Simulation summary

When CsH₆IrSr (F-43m) is calculated with DFT-r2SCAN, the lattice constant a is 8.186 Å, the density is 5.072 g/cm³ and the mean distance to the nearest neighbour is 1.954 Å. We ran rVV10 on η-Hf₃N₂ (R-3m) and found that its density of states within about 0.2 eV of the Fermi level is 0.292 states/eV per atom. We ran DFT-HSE06 on Cd₃Nd (Fm-3m) (remark: not the ground state) and found that its volume is 25 Å³/atom. We ran DFT-HSE06 on monoclinic barium bismuthate (C2/m) and found that its lowest optical phonon at the zone centre (negative if imaginary) is 54.77 cm⁻¹. We ran DFT-HSE06 on Cu₂HfZr (P4mm) and found that its density of states within about 0.2 eV of the Fermi level is 0.470 states/eV per atom and its mean Fermi velocity is 5.261 10⁵ m/s. When silver aluminum selenide (AgAlSe₂) (P3m1) (+1.5% uniaxial strain parallel to [1-100]) is calculated with DFT-r2SCAN (remark: without LO-TO splitting), the top optical phonon is 360 cm-1. We ran BEEF-vdW on Bi₄Cd₃ZnZr₄ (I4mm) and found that its energy of formation is -0.2 eV/atom. When CdSTe₂Zn₂ (I-4m2) (+1.5% uniaxial strain parallel to [001]) is calculated with vdW-DF-C09, the volume is 27 Å³/atom. When HgMgO₂ (P6₃/mmc) is calculated with MS0, the volume is 13 Å³/atom. We ran DFT-PBEsol on CaCu₄In (F-43m) ([001] axis strained by +1.5%, remaining dimensions unchanged) and found that its density of states within about 0.2 eV of the Fermi level is 0.480 states/eV per atom, its energy relative to the unstrained cell is 1.571 meV/atom and its uniaxial stress, positive in tension is 2.160 GPa. When Al₃As₄In₂Sb (R3m) is calculated with DFT-r2SCAN, the mean electron mass is 0.08 m_e. We ran HSE06+D3(BJ) on AgC₂F₆O₆Se₂ (P-1) and found that its energy of formation is -0.9 eV/atom.